r2SCAN run on hexagonal Nb5N6 (space group P6_3/mcm), at 600 K (remark: metallic, and in good metals electrons carry most of the heat; by r2SCAN, their part is 4.7 W/(m K) at 300 K; the lattice part leaves out scattering by electrons, so may be too high) finished: lattice thermal conductivity = 5.7 W/(m K), isotopically pure lattice thermal conductivity = 5.7 W/(m K), lattice thermal conductivity in 100 nm grains = 4.6 W/(m K), lattice thermal diffusivity = 1.7 mm²/s, isochoric heat capacity = 3.42 MJ/(m³ K), heat capacity weighted anharmonic linewidth percent of frequency = 1.6
r2SCAN run on trigonal CaZn2N2 (space group P-3m1), at 600 K finished: lattice thermal conductivity = 4.6 W/(m K), isotopically pure lattice thermal conductivity = 4.6 W/(m K), lattice thermal conductivity in 100 nm grains = 3.4 W/(m K), lattice thermal diffusivity = 1.4 mm²/s, isochoric heat capacity = 3.22 MJ/(m³ K), heat capacity weighted anharmonic linewidth percent of frequency = 6.4
r2SCAN run on CaAs2O6 (space group P63/mcm), at 300 K finished: lattice thermal conductivity (a) = 24 W/(m K), lattice thermal conductivity (b) = 24 W/(m K), lattice thermal conductivity (c) = 8.3 W/(m K)
r2SCAN run on MgGeTeO6 (space group P-31c), at 300 K finished: lattice thermal conductivity (a) = 15 W/(m K), lattice thermal conductivity (b) = 15 W/(m K), lattice thermal conductivity (c) = 6.3 W/(m K)
r2SCAN run on monoclinic Rb2Ti6O13 (space group C2/m), at 600 K finished: lattice thermal conductivity (a) = 1.8 W/(m K), lattice thermal conductivity (b) = 3.3 W/(m K), lattice thermal conductivity (c) = 2.4 W/(m K)
r²SCAN+rVV10 run on monoclinic BaSr2CaTe4 (space group P2/m), at 600 K finished: lattice thermal conductivity = 2.2 W/(m K), isotopically pure lattice thermal conductivity = 2.2 W/(m K), lattice thermal conductivity in 100 nm grains = 1.7 W/(m K), lattice thermal diffusivity = 2.0 mm²/s, isochoric heat capacity = 1.10 MJ/(m³ K), heat capacity weighted anharmonic linewidth percent of frequency = 3.7
r2SCAN run on monoclinic BaSrRhO3 (space group C2/m), at 300 K (remark: metallic, and in good metals electrons carry most of the heat; the lattice part leaves out scattering by electrons, so may be too high) finished: lattice thermal conductivity (a) = 4.6 W/(m K), lattice thermal conductivity (b) = 7.1 W/(m K), lattice thermal conductivity (c) = 3.8 W/(m K)
r2SCAN run on Li3Sc(BO3)2 (space group P21/c), at 300 K finished: lattice thermal conductivity (a) = 6.0 W/(m K), lattice thermal conductivity (b) = 5.0 W/(m K), lattice thermal conductivity (c) = 5.6 W/(m K)
r2SCAN run on tetragonal Ba2InO3Cl (space group P4/nmm), at 300 K finished: lattice thermal conductivity (a) = 2.7 W/(m K), lattice thermal conductivity (b) = 2.7 W/(m K), lattice thermal conductivity (c) = 0.93 W/(m K)
r²SCAN+rVV10 run on Ba2MgAsP (space group Cmc21), at 600 K finished: lattice thermal conductivity (a) = 1.7 W/(m K), lattice thermal conductivity (b) = 0.85 W/(m K), lattice thermal conductivity (c) = 1.1 W/(m K)
r2SCAN run on cubic Ac2Zr2O7 (space group Fd-3m), at 600 K finished: lattice thermal conductivity = 1.7 W/(m K), isotopically pure lattice thermal conductivity = 1.7 W/(m K), lattice thermal conductivity in 100 nm grains = 1.5 W/(m K), lattice thermal diffusivity = 0.66 mm²/s, isochoric heat capacity = 2.58 MJ/(m³ K), heat capacity weighted anharmonic linewidth percent of frequency = 7.4
r2SCAN run on rhombohedral Sr6YAl(BO3)6 (space group R-3), at 300 K finished: lattice thermal conductivity = 2.4 W/(m K), isotopically pure lattice thermal conductivity = 2.4 W/(m K), lattice thermal conductivity in 100 nm grains = 1.9 W/(m K), lattice thermal diffusivity = 1.1 mm²/s, isochoric heat capacity = 2.29 MJ/(m³ K), heat capacity weighted anharmonic linewidth percent of frequency = 2.3
r²SCAN+U+rVV10 run on rhombohedral NiBr2 (space group R-3m), at 300 K finished: lattice thermal conductivity (a) = 10 W/(m K), lattice thermal conductivity (b) = 10 W/(m K), lattice thermal conductivity (c) = 1.1 W/(m K)
r2SCAN run on Li2WO4-I, at 600 K finished: lattice thermal conductivity = 1.8 W/(m K), isotopically pure lattice thermal conductivity = 1.8 W/(m K), lattice thermal conductivity in 100 nm grains = 1.5 W/(m K), lattice thermal diffusivity = 0.64 mm²/s, isochoric heat capacity = 2.77 MJ/(m³ K), heat capacity weighted anharmonic linewidth percent of frequency = 5.9
r2SCAN run on NaIO3 (space group Pnma), at 300 K finished: lattice thermal conductivity (a) = 1.5 W/(m K), lattice thermal conductivity (b) = 1.8 W/(m K), lattice thermal conductivity (c) = 1.5 W/(m K)
r2SCAN run on CaNbO3 (space group Pnma), at 600 K finished: lattice thermal conductivity (a) = 3.0 W/(m K), lattice thermal conductivity (b) = 3.1 W/(m K), lattice thermal conductivity (c) = 3.1 W/(m K)
r²SCAN+U run on monoclinic Ni2Si(P2O7)2 (space group C2/c), at 300 K finished: lattice thermal conductivity = 3.1 W/(m K), isotopically pure lattice thermal conductivity = 3.1 W/(m K), lattice thermal conductivity in 100 nm grains = 2.5 W/(m K), lattice thermal diffusivity = 1.4 mm²/s, isochoric heat capacity = 2.20 MJ/(m³ K), heat capacity weighted anharmonic linewidth percent of frequency = 2.0
r2SCAN run on orthorhombic Cu2CdSiSe2S2 (space group Fmm2), at 300 K finished: lattice thermal conductivity (a) = 3.4 W/(m K), lattice thermal conductivity (b) = 3.8 W/(m K), lattice thermal conductivity (c) = 2.9 W/(m K)
r2SCAN run on monoclinic Ca2Ta2O7 (space group C2/m), at 600 K finished: lattice thermal conductivity = 2.6 W/(m K), isotopically pure lattice thermal conductivity = 2.6 W/(m K), lattice thermal conductivity in 100 nm grains = 2.1 W/(m K), lattice thermal diffusivity = 1.1 mm²/s, isochoric heat capacity = 2.38 MJ/(m³ K), heat capacity weighted anharmonic linewidth percent of frequency = 5.8
r2SCAN run on CaAl2Se2S2 (space group Cccm), at 600 K finished: lattice thermal conductivity = 1.0 W/(m K), isotopically pure lattice thermal conductivity = 1.0 W/(m K), lattice thermal conductivity in 100 nm grains = 0.92 W/(m K), lattice thermal diffusivity = 0.61 mm²/s, isochoric heat capacity = 1.69 MJ/(m³ K), heat capacity weighted anharmonic linewidth percent of frequency = 5.6
r2SCAN run on ortho-II Ba4Y2Cu6O13, at 300 K (remark: metallic, and in good metals electrons carry most of the heat; the lattice part leaves out scattering by electrons, so may be too high) finished: lattice thermal conductivity (a) = 3.7 W/(m K), lattice thermal conductivity (b) = 3.0 W/(m K), lattice thermal conductivity (c) = 1.2 W/(m K)
r2SCAN run on EuGa2Si2O8 (space group P-3), at 600 K finished: lattice thermal conductivity (a) = 1.5 W/(m K), lattice thermal conductivity (b) = 1.5 W/(m K), lattice thermal conductivity (c) = 1.2 W/(m K)
r2SCAN run on α-MoSi2 (space group I4/mmm), at 600 K (remark: metallic, and in good metals electrons carry most of the heat; by r2SCAN, their part is 50 W/(m K) at 300 K; the lattice part leaves out scattering by electrons, so may be too high) finished: lattice thermal conductivity (a) = 18 W/(m K), lattice thermal conductivity (b) = 18 W/(m K), lattice thermal conductivity (c) = 24 W/(m K)
r²SCAN+rVV10 run on monoclinic Sn4SeS5 (space group C2/m), at 300 K (remark: metallic, and in good metals electrons carry most of the heat; the lattice part leaves out scattering by electrons, so may be too high) finished: lattice thermal conductivity = 1.3 W/(m K), isotopically pure lattice thermal conductivity = 1.3 W/(m K), lattice thermal conductivity in 100 nm grains = 1.1 W/(m K), lattice thermal diffusivity = 0.85 mm²/s, isochoric heat capacity = 1.52 MJ/(m³ K), heat capacity weighted anharmonic linewidth percent of frequency = 5.0
r2SCAN run on Ba2CaUO6 (space group P21/c), at 300 K finished: lattice thermal conductivity = 1.5 W/(m K), isotopically pure lattice thermal conductivity = 1.5 W/(m K), lattice thermal conductivity in 100 nm grains = 1.3 W/(m K), lattice thermal diffusivity = 0.70 mm²/s, isochoric heat capacity = 2.15 MJ/(m³ K), heat capacity weighted anharmonic linewidth percent of frequency = 4.4
r²SCAN+rVV10 run on cubic ZnCr2Te4 (space group Fd-3m), at 600 K finished: lattice thermal conductivity = 4.7 W/(m K), isotopically pure lattice thermal conductivity = 4.7 W/(m K), lattice thermal conductivity in 100 nm grains = 2.6 W/(m K), lattice thermal diffusivity = 3.0 mm²/s, isochoric heat capacity = 1.57 MJ/(m³ K), heat capacity weighted anharmonic linewidth percent of frequency = 1.6
r2SCAN run on inverse spinel MgGa2O4 (space group Imma), at 600 K finished: lattice thermal conductivity = 13 W/(m K), isotopically pure lattice thermal conductivity = 13 W/(m K), lattice thermal conductivity in 100 nm grains = 7.4 W/(m K), lattice thermal diffusivity = 3.4 mm²/s, isochoric heat capacity = 3.76 MJ/(m³ K), heat capacity weighted anharmonic linewidth percent of frequency = 2.5
r2SCAN run on triclinic Er2Cu(SO4)2(TeO3)2 (space group P-1), at 300 K finished: lattice thermal conductivity (a) = 2.7 W/(m K), lattice thermal conductivity (b) = 1.9 W/(m K), lattice thermal conductivity (c) = 1.9 W/(m K)
r2SCAN run on monoclinic Mg2Si2As3P (space group C2), at 600 K finished: lattice thermal conductivity (a) = 8.1 W/(m K), lattice thermal conductivity (b) = 7.6 W/(m K), lattice thermal conductivity (c) = 7.9 W/(m K)
r2SCAN run on chalcopyrite NaPN2, at 600 K finished: lattice thermal conductivity = 8.6 W/(m K), isotopically pure lattice thermal conductivity = 8.6 W/(m K), lattice thermal conductivity in 100 nm grains = 6.2 W/(m K), lattice thermal diffusivity = 2.6 mm²/s, isochoric heat capacity = 3.31 MJ/(m³ K), heat capacity weighted anharmonic linewidth percent of frequency = 2.7
r²SCAN+rVV10 run on trigonal Mo2TeSe3 (space group P3m1), at 300 K finished: lattice thermal conductivity (a) = 38 W/(m K), lattice thermal conductivity (b) = 38 W/(m K), lattice thermal conductivity (c) = 1.8 W/(m K)
r2SCAN run on orthorhombic RuSbAs (space group Pmn2_1), at 600 K finished: lattice thermal conductivity (a) = 13 W/(m K), lattice thermal conductivity (b) = 10 W/(m K), lattice thermal conductivity (c) = 11 W/(m K)